DFT results

Within optB88-vdW//PBE0-D3(BJ), the gas-phase reaction RuF4 → RuF3 + F (remark: not checked against measurements) is found to have a molar reaction enthalpy at 298 K of 395.3 kJ/mol.

Within ωB97M(2)//PBE0-D3(BJ), the gas-phase reaction BiH2(tBu) → BiH + isobutane (remark: not checked against measurements; spin-orbit coupling is treated only roughly) is found to have an enthalpy change of the reaction at 298 K of -20.2 kJ/mol.

Within ωB97M-V//ωB97X-D3(BJ), the abstraction SiH(CH3)3(g) + OH(g) → Si(CH3)3(g) + H2O(g) is found to have a ΔH of reaction at 298 K of -89.9 kJ/mol, a ΔrG(100 °C, 1 bar) of -93.9 kJ/mol, a ΔrG(200 °C, 1 bar) of -94.8 kJ/mol, a ΔrG(300 °C, 1 bar) of -95.7 kJ/mol and a ΔrG(400 °C, 1 bar) of -96.4 kJ/mol.

the gas-phase reaction TiBr4 + HF → TiFBr3 + HBr was studied in ωB97M(2)//PBE0-D3(BJ) (remark: not checked against measurements), where its enthalpy change of the reaction at 298 K equals -9.9 kJ/mol.

the gas-phase reaction CH3C(NH)NH2 → NH2CNH + CH3 was studied in optB88-vdW//PBE0-D3(BJ) (remark: not checked against measurements), where its molar reaction enthalpy at 298 K equals 354.5 kJ/mol.

the gas-phase protolysis GaF3 + CH3OH → Ga(CH3O)F2 + HF was studied in ωB97M-V//ωB97X-D3(BJ), where its ΔH of reaction at 298 K equals 18.8 kJ/mol, its ΔrG(100 °C, 1 bar) equals 18.3 kJ/mol, its ΔrG(200 °C, 1 bar) equals 18.7 kJ/mol, its ΔrG(300 °C, 1 bar) equals 19.0 kJ/mol and its ΔrG(400 °C, 1 bar) equals 19.3 kJ/mol.

Within r²SCAN-D4//PBE0-D3(BJ), the gas-phase reaction La(NEtMe)3 → LaH(NEtMe)2 + MeN=CHMe (remark: not checked against measurements) is found to have an enthalpy change of the reaction at 298 K of 175.2 kJ/mol.

the gas-phase reaction Al(N(CH3)2)2(MeCp) → Al(N(CH3)2)(CH3N)(MeCp) + CH3 was studied in ωB97M-V//PBE0-D3(BJ) (remark: not checked against measurements), where its molar reaction enthalpy at 298 K equals 345.9 kJ/mol.

Within ωB97M-V//PBE0-D3(BJ), the gas-phase reaction Si(OiPr)4 + H2O → Si(OH)(OiPr)3 + iPrOH (remark: not checked against measurements) is found to have an enthalpy change of the reaction at 298 K of 9.7 kJ/mol, a ΔGr at 298 K and 1 bar of -6 kJ/mol, a ΔGr at 500 K and 1 bar of -18 kJ/mol and a ΔGr at 700 K and 1 bar of -32 kJ/mol.

Within CCSD(T)//PBE0-D3(BJ), the gas-phase reaction Ru(Me-amd)2(CO)2 → Ru(Me-amd)(CO)2 + Me-amd (Me-amd: N,N'-dimethylacetamidinate) (remark: not checked against measurements; the program warned about an electronic state) is found to have a molar reaction enthalpy at 298 K of 335.7 kJ/mol.

the gas-phase reaction Se(NMe2)2 + H2O → Se(NMe2)(OH) + HNMe2 was studied in r²SCAN-D4//PBE0-D3(BJ) (remark: not checked against measurements), where its enthalpy change of the reaction at 298 K equals 22.7 kJ/mol.

the gas-phase reaction ZnMe(tBu) → ZnHMe + Me2C=CH2 was studied in ωB97M(2)//PBE0-D3(BJ) (remark: not checked against measurements), where its enthalpy change of the reaction at 298 K equals 73.5 kJ/mol.